RPBE//rev-vdW-DF2 run on CH₃C(CH₂)CH₃* → CH₃C(CH)CH₃* + H* on the Si-terminated Mo₅Si₃(110) surface (remark: not checked against measurements) finished: surface reaction energy ΔE, each adsorbate in its own cell = 0.33 eV
rev-vdW-DF2 run on hydrogen abstraction from NH₃* by acac*, yielding NH₂* and Hacac*, on Rh(100), Hacac: acetylacetone (enol), acac: acetylacetonate (remark: not checked against measurements) finished: surface reaction energy ΔE, each adsorbate in its own cell = -0.20 eV